CaCuO2 [Cmcm]; N12 (remark: doubtful: the k-points may have missed a band edge, or a crossing of bands); DOS within ~0.4 eV of E<sub>F</sub> 0.189 states/eV per atom
Hf2Ge [I4/mcm], Cd substituting for Ge, 1 in 8; hybrid DFT (HSE06); DOS within ~0.4 eV of E<sub>F</sub> 0.402 states/eV per atom
YSc2ZrSb2 [I4mm], neutral Zr vacancy, 30-atom cell; DFT (r2SCAN); DOS within ~0.4 eV of E<sub>F</sub> 0.987 states/eV per atom
SrAg3Al2 [Cmcm], neutral Ag vacancy (8-fold site), 24-atom cell; DFT (PBEsol); DOS within ~0.4 eV of E<sub>F</sub> 0.409 states/eV per atom
CoMgZr [Cmcm]; hybrid DFT (HSE06); DOS within ~0.4 eV of E<sub>F</sub> 0.453 states/eV per atom
Sb<sub>2</sub>TiV<sub>5</sub> [P-4m2], neutral antisite vanadium on the titanium sublattice, 32 atoms per supercell; DFT (r2SCAN); DOS within ~0.4 eV of E<sub>F</sub> 0.942 states/eV per atom
YCu3P2 [P-1], neutral Cu interstitial, 24-atom cell; HSE12s; DOS within ~0.4 eV of E<sub>F</sub> 0.193 states/eV per atom
Al<sub>2</sub>La<sub>3</sub>Mg [P4/mmm]; DFT (r2SCAN); DOS within ~0.4 eV of E<sub>F</sub> 0.674 states/eV per atom
Mg6In2Ga [P-62m], neutral Ga interstitial, 27-atom cell; DFT (r2SCAN); DOS within ~0.4 eV of E<sub>F</sub> 0.306 states/eV per atom
Si6CSn4Ge [P1]; r2SCAN+D3(BJ)-ATM; DOS within ~0.4 eV of E<sub>F</sub> 0.061 states/eV per atom
Ge<sub>4</sub>Si<sub>9</sub>Sn [R3m], v<sub>Si</sub><sup>×</sup> center (site 5 of 9), 42 atoms per supercell; DFT (PBEsol); DOS within ~0.4 eV of E<sub>F</sub> 0.155 states/eV per atom
Cl<sub>6</sub>Cs<sub>2</sub>KV [Fm-3m]; vdW-DF-C09 (remark: doubtful: the average over energy may be far from the value at the Fermi level itself, and can even change the other way); DOS within ~0.4 eV of E<sub>F</sub> 0.413 states/eV per atom